| Formula | Symmetry | Theory | Result |
|---|---|---|---|
| NpO6Pa2 | P-3m1 | r2SCAN+U | average Bader charge of Pa 2.83 e; average Bader charge of Np 2.22 e; average Bader charge of O -1.31 e |
| Cs3F5OTi | I4mm | r2SCAN | average Bader charge of Cs 0.92 e; average Bader charge of Ti 2.40 e; average Bader charge of O -1.12 e; average Bader charge of F -0.81 e |
| Ga5HfO14Y3 | P321 | r2SCAN | average Bader charge of Y 2.30 e; average Bader charge of Ga 1.93 e; average Bader charge of Hf 2.68 e; average Bader charge of O -1.37 e |
| Ge3Ir6LaSi | P-6m2 | r2SCAN | average Bader charge of La 1.62 e; average Bader charge of Ir -0.71 e; average Bader charge of Ge 0.39 e; average Bader charge of Si 1.50 e |
| C11H14ClN3O | P21 | r2SCAN+rVV10 | average Bader charge of C 0.22 e; average Bader charge of H 0.24 e; average Bader charge of O -1.26 e; average Bader charge of N -1.27 e; average Bader charge of Cl -0.78 e |
| PdSe | P42/m | r2SCAN | average Bader charge of Pd 0.21 e; average Bader charge of Se -0.21 e |
| AsAu5Mg6 | Immm | r2SCAN | average Bader charge of Mg 1.62 e; average Bader charge of Au -1.62 e; average Bader charge of As -1.63 e |
| Co2Sn3Y3 | Cmcm | r2SCAN | average Bader charge of Y 1.60 e; average Bader charge of Co -0.77 e; average Bader charge of Sn -1.08 e |
| Br4HgPb | C2/m | r2SCAN+rVV10 | average Bader charge of Pb 1.18 e; average Bader charge of Hg 0.77 e; average Bader charge of Br -0.49 e |
| K2O12Te3Th | Pnma | r2SCAN | average Bader charge of K 0.90 e; average Bader charge of Th 2.85 e; average Bader charge of Te 3.45 e; average Bader charge of O -1.25 e |
| Ga4NiPd2Y | R-3m | r2SCAN | average Bader charge of Y 1.70 e; average Bader charge of Ni -0.31 e; average Bader charge of Pd -0.89 e; average Bader charge of Ga 0.10 e |
| Ca2Zn2Bi3 | C2/m | r2SCAN+rVV10 | average Bader charge of Ca 1.39 e; average Bader charge of Zn 0.19 e; average Bader charge of Bi -1.06 e |
| BaCuBi | P63/mmc | r2SCAN+rVV10 | average Bader charge of Ba 1.29 e; average Bader charge of Cu -0.25 e; average Bader charge of Bi -1.04 e |
| Tl5Np2Cl12 | P1 | r2SCAN+U | average Bader charge of Tl 0.76 e; average Bader charge of Np 2.22 e; average Bader charge of Cl -0.69 e |
| Ca2ScMoO6 | P21/c | r2SCAN+U | average Bader charge of Ca 1.60 e; average Bader charge of Sc 2.09 e; average Bader charge of Mo 2.66 e; average Bader charge of O -1.33 e |
| ordered Ta2.5Nb0.5Ru2 | C2/m | r2SCAN | average Bader charge of Ta 0.80 e; average Bader charge of Nb 0.93 e; average Bader charge of Ru -1.23 e |